Calculated properties

Compound	System	Method	Remark	Quadrupole coupling C_Q of ⁷¹Ga [MHz]	Field-gradient asymmetry η
InGaZnO4 (amorphous, quench rate = 3 K/ps)	Ga atom (bonded to 4 O; 3.48 Å from the defect) at an O vacancy holding one H (charge -1; as H on metal; the missing O was bonded to 3 Ga; nearest metals Ga at 1.9 Å, Ga at 2.4 Å, Ga at 2.5 Å, Ga at 2.7 Å and Zn at 3.4 Å)	r²SCAN	such values missed their lab check; a learned potential made the glass; it may ionize in a larger cell; metals trap two of the electrons, and in HSE06 such forms are almost never as stable as charge +1	20.6	0.52